NbWSe4 in P-6m2, -3.6% biaxial strain in the (0001) plane
functional: LDA
density of electronic states g(E) within roughly 0.2 eV on either side of the Fermi level: 0.535 states/eV per atom
ΔE vs. the undeformed cell: 39.16 meV per atom
mean in-plane stress (negative in compression): -8.713 GPa

K2NiF4-type Sr2RuO4, +2% biaxial strain in the (100) plane
functional: PET-OMat-S (machine-learned potential)
ΔE vs. the undeformed cell: 7.614 meV per atom
mean in-plane stress (negative in compression): 4.233 GPa

Hf2Se3Te, sheet, +1.6% biaxial strain in its plane
functional: PBEsol
remark: doubtful
vacuum work function: 4.99 eV

wurtzite ZnS, +1% biaxial strain in the (0001) plane
functional: PET-MAD-S 1.6 (machine-learned potential)
ΔE vs. the undeformed cell: 1.816 meV per atom
mean in-plane stress (negative in compression): 1.469 GPa

Ge4Sb3Br3 in P21/m
functional: LDA
remark: doubtful: it includes the strain energy of another functional's geometry
E_form: -0.14 eV atom⁻¹

tetragonal SrTiO3 in I4/mcm, +1.5% biaxial strain in the (001) plane
functional: PBEsol
ΔE vs. the undeformed cell: 5.051 meV per atom
mean in-plane stress (negative in compression): 4.824 GPa

Hf3SnS8 in P2/m
functional: SevenNet-l3i5+D3(BJ) (machine-learned potential)
E_form: -1.41 eV atom⁻¹

Ag3Cu3Sn2 in Pm, +1% uniaxial strain along [100]
functional: PBE
remark: doubtful: the k-mesh, or the interpolation on it, may be too coarse
density of electronic states g(E) within roughly 0.2 eV on either side of the Fermi level: 0.258 states/eV per atom

TaNbN2 in Fdd2
functional: MACE-MPA-0 (machine-learned potential)
transverse acoustic velocity vT in polycrystalline form: 3.910 km s⁻¹
Debye temperature from elastic constants: 586.4 K

CuInB2C2 in P-3m1, at 3 GPa
functional: PBEsol
cell length a: 2.779 Å
unit-cell edge length c: 8.847 Å
crystal density: 6.286 g/cm³
average nearest-neighbor distance ⟨dNN⟩: 1.931 Å
average distance from the Cu site to its 18 nearest neighbors: 2.521 Å

GdGa3O6 in C2/m
functional: MACE-MPA-0 (machine-learned potential)
bulk elastic modulus: 116 GPa

NbMoSe2Te2 in P3m1
functional: PBE+D3(BJ)
average volume per atom: 22.5 Å^3/atom